Simulation summary

* Si₃N₄ on polar-face Al₀.₂₅Ga₀.₇₅N, Si atom (bonded to 2 N at 1.81 to 1.84 Å and 2 Si at 2.25 to 2.31 Å; 1.1 Å from the defect's centre; 3.7 Å into the amorphous Si3N4 from the interface at the N face (000-1) of Al0.25Ga0.75N) at an N vacancy (charge 0; spin moment 1 μB; 3.7 Å into the amorphous Si3N4 from the interface at the N face (000-1) of Al0.25Ga0.75N) in a stack: PBEsol ΔSCF on HSE06 geometries (remark: atoms' shifts narrowly missed their lab check; one small model of the interface; the carrier is trapped on other atoms nearby; the frozen core made Si's shifts 12% too large in test molecules) Si 2p initial-state shift with respect to the average binding energy in the interior of the amorphous Si₃N₄ without the defect -0.56 eV, Si 2p final-state shift, referenced to the mean peak position in the interior of the pristine amorphous Si₃N₄ -0.40 eV